Simulation summary

DD-r2SCAN run on rhombohedral perovskite AlLaO3, vanadium replacing Al, net magnetization 1 μB (q = +1), 2 μB (q = 0) finished: ΔQ (+1/0) = 1.86 amu^½ Å, largest atom displacement on changing charge state, +1/0 = 0.12 Å
PBE0-D3(BJ)//ωB97X-D3(BJ) run on the gas-phase protolysis BBrF2 + HF → BF3 + HBr finished: ΔH of reaction at 298 K = -74.4 kJ mol⁻¹
PBEsol run on m-phase ZrO2 (P21/c) containing yttrium at 6.25% and molybdenum at 3.12% of all cations, fully relaxed Zr29Y2MoO64 supercell, one special quasi-random structure (remark: not checked against measurements) finished: min(apc, bpc, cpc) = 5.138 Å, intermediate-length cell edge in the pseudocubic setting = 5.220 Å, maximum pseudocubic lattice parameter = 5.303 Å
r2SCAN with half a core hole run on amorphous phase of In-Ga-Zn-O with 2:1:3 cation stoichiometry, O atom (neighbours Ga at 1.89 Å (which has 5 O), In at 2.07 Å (5 O), In at 2.13 Å (6 O)), undefected host, quenched structure no. 4, broadening width 1 eV, energies corrected to reproduce the experimental peak in ZnO (remark: not checked against measurements; a learned potential made the glass) finished: peak absorption cross section at the oxygen K edge (1st peak out of 2) = 1.15 Mb, cross section at the 2nd of 2 maxima in the O K-edge NEXAFS = 0.91 Mb
r2SCAN+rVV10 run on single tungsten adatom on Al(111) whose surface layer is a quarter Sn (remark: the adatom is metastable, as it's lower once it enters or rearranges the surface; the adatom is partly embedded, or the surface buckles under it; the added element's arrangement is assumed) finished: nearest-neighbour distance to Al at the preferred adsorption site = 2.57 Å, elevation above the unadsorbed surface's outermost atom at the energetically lowest site = 0.28 Å, abs(ms) of the adatom from Hirshfeld partitioning, lowest-energy adsorption site = 0.00 μB
rev-vdW-DF2 run on bilayer of PtSSe (S-Pt-Se from the bottom) on PtSSe (Se-Pt-S from the bottom) in AcB CbA stacking, site order: bottom to top, uppercase = anion (remark: not checked against measurements) finished: interlayer shear phonon frequency with the layers treated as rigid = 11.9 cm^-1, layer-breathing mode (LBM) frequency for rigid layers = 29.1 cm^-1
optB88-vdW//rev-vdW-DF2 run on Hf(NH2)Cl2* dissociation to Hf(NH)Cl2* + H* on the HfN(100) surface exposing both Hf and N (remark: this method puts whole depositions too far uphill) finished: reaction energy with each species adsorbed separately = -0.45 eV
r2SCAN on HSE06 geometries run on monoclinic ZrO2 in P2_1/c, La–La complex (La_Zr–La_Zr), charge -1, spin 1/2, about C1 symmetry, nucleus: O with 2 Zr at 2.09 to 2.15 Å and 2 La at 2.39 to 2.40 Å, 2.52 Å from the atom with the most spin (remark: this charge is never the stable one) finished: Voronoi spin population of the atom = 0.062 electrons
r2SCAN+rVV10 run on Si0.5Ge0.5(100)-2×1 with one F saturating the dangling bond of each dimer atom, etch step F2(g) → F (on a further Ge and a further Ge) + F (on the site's neighbour Ge), with the surface's Ge-Ge parted (the first reaction of F2 near the Si-Ge back bond of (*Ge)(*GeF)(*Si)SiF), near the site: one Ge that starts bonded to Si at 2.39, Ge at 2.44, Ge at 2.44 and Ge at 2.45 Å, 1.22 nm² cell (remark: one random arrangement of the alloy; so low a frequency is only rough) finished: lower bound on the wavenumber of the unstable (imaginary) mode at the TS = 140 cm^-1
TASK on r2SCAN geometries run on ZnSe (F-43m) with In on 1.56% of the Zn sites (3.4×10²⁰ cm⁻³), periodic array of neutral dopants, at the undoped r2SCAN lattice, no spin-orbit coupling (remark: not checked against measurements; its carriers are neither clearly free nor bound) finished: zone-folding-corrected conduction-band group velocity relative to the undoped band's, at the Fermi level that one electron per dopant would give = 0.90, conduction-band unfolding weight at the nominal Fermi energy for one electron per impurity = 78 %, In-projected weight of the conduction band at the EF expected for one electron per dopant = 8.9 %, fraction of the conduction band on the replaced host atom prior to doping, at the filling level for one electron per dopant = 0.7 %
PBEsol run on layered hexagonal (held flat) AlN with Zn on 8.33% of the cation sites and Ti on 8.33% of the cation sites, clamped to the wurtzite phase's (0001) plane at -2% biaxial strain, one quasi-random Al40Zn4Ti4N48 cell (remark: not checked against measurements) finished: lattice parameter a = 3.082 Å, unit-cell edge c = 4.578 Å
a mean-field microkinetic model on rev-vdW-DF2 (worse than guessing on published processes) run on thermal Ni2Al3 ALD on Al-terminated Ni2Al3(10-11) with the β-diketonate precursor Ni(acac)2 followed in turn by the co-reactants AlCl3 and H2, doses: 10 Pa for 2 s then 100 Pa for 10 s then 100 Pa for 10 s, with 5 s purges, acac: acetylacetonate (remark: this model missed its lab check; the precursor already loosens a ligand as it lands; the model has no sink for the precursor's carbon, so any that stays limits growth; saturation is unsure, as dense layers rebuild the surface; no growth of Ni2Al3, with solid C favoured; that may be false, as this functional puts deposition too far uphill) finished: net Al loading per cycle at T = 100 °C = 0.00 atoms/nm², net Ni loading per cycle at T = 100 °C = 0.00 atoms/nm², net Al loading per cycle at T = 200 °C = 0.00 atoms/nm², net Ni loading per cycle at T = 200 °C = 0.00 atoms/nm², net Al loading per cycle at T = 300 °C = -0.019 atoms/nm², net Ni loading per cycle at T = 300 °C = -0.013 atoms/nm²
r2SCAN on HSE06 geometries run on wurtzite AlN in P63mc, Y on Al's site next to Zr on Al's site, charge -1, spin 1, about Cs symmetry, nucleus: Al with 4 N at 1.86 to 1.89 Å, 2.91 Å from the atom with the most spin, mean of 2 alike (remark: sensitive to the k-mesh) finished: Voronoi spin population of the atom = 0.060 electrons
r2SCAN with HSE06 band edges run on rutile GeO2 in P4_2/mnm, Rh replacing Ge (Rh_Ge) finished: zero-phonon line (ZPL) for hole capture at q = -1 = 2.35 eV, relaxation energy for hole capture in charge state -1 = 0.70 eV, avg. phonon energy (h⁺ capture at q = -1) = 92 meV, HR factor S, lower limit (h⁺ capture, charge state -1) = 7.6, classical NMP hole-capture barrier (initial charge state -1) = 0.98 eV, emission bandwidth at 300 K for hole capture by a center of charge -1 = 0.62 eV
r2SCAN+rVV10 run on α-cristobalite SiO2(101) surface with 4.9 single silanol groups per nm², band of the rock of CH3 bonded to N (the 2nd highest in wavenumber of 3 such; 3 modes per cell) at the reacting site after the step O-H* + HfCp(NMe2)3 → O-Hf(NMe2)3* + CpH, cell area 1.6 nm² (remark: such values missed their lab check in r2SCAN+rVV10; the product may have lower forms) finished: harmonic vibrational frequency of the band's lowest mode = 1150 cm^-1, maximum harmonic wavenumber among the band's modes = 1159 cm^-1
r2SCAN run on substitutional Mo on the Si sublattice at the Σ5 (310)/[001] STGB in fluorite CoSi2, preferred segregation site, areal solute density 1/0.89 nm⁻² finished: closest Mo-Si separation at the solute atom = 2.42 Å, closest Mo-Co separation at the solute atom = 2.58 Å, Bader charge of the Mo solute = 0.48 e, Hirshfeld-projected local moment on the Mo impurity atom = 0.00 μB, V_Voronoi of the Mo solute = 14.1 Å³